Calculated properties

The band of the Ge-H stretch of GeH bonded to two Si (one mode per cell) at the reacting site after the step H* + H* → H2(g) (with both atoms from the first of two neighbouring top atoms that aren't dimerised (SiH-H and GeH-H); each site atom also has an outer H) on H-covered Si(001)-2×1 (2.4 nm² cell) was studied in rev-vdW-DF2 (remark: the product may have lower forms), where its avg. bond length (stretching bonds) equals 1.557 Å. Within rev-vdW-DF2, the band of the symmetric C-H stretch of CH3 bonded to Si (2 modes per cell) at the reacting site after the step O-H* + SiMe3Cl → O-SiMe2Cl* + CH4 on amorphous SiO2 surface carrying 4.1 × 10¹⁴ OH/cm² (supercell cross-section 1.5 nm²) (remark: one small patch, and a learned potential made the glass; the product may have lower forms) is found to have an avg. bond length (stretching bonds) of 1.102 Å. The band of the antisymmetric Mo-Cl stretch of Cl bonded to Mo (mixed with the skeletal bend at Mo bonded to three Cl and two N; skeletal bend at Si bonded to four N; one mode per cell) at the reacting site after the step N-MoCl4* + NH3 → N-MoCl3(NH2)* + HCl (earlier: MoCl5 binds at N-H and loses Cl as HCl; one surface proton had also moved) on β-Si3N4(0001) with NH2 and NH coverages of 6.0 and 6.0 nm⁻² (supercell cross-section 1.5 nm²) was studied in PBEsol (remark: the product may have lower forms), where its avg. bond length (stretching bonds) equals 2.358 Å.